First-principles data

Q: What does r²SCAN+rVV10 give for a lead(100) (Fm-3m)/Hf₅Te₄(110) (I4/m) stack?
A: The interfacial work of separation is 0.850 J m-2, the minimum distance across the interface d_min is 3.08 Å and the work function of the film minus that of the substrate is 0.343 eV.

Q: What does r²SCAN+rVV10 give for a zirconium(0001) (P6₃/mmc)/titanium disilicide (001) (Cmcm) stack, fit 3?
A: The interfacial work of separation is 3.83 J m-2, the minimum distance across the interface d_min is 2.65 Å and the work function of the film minus that of the substrate is -0.163 eV.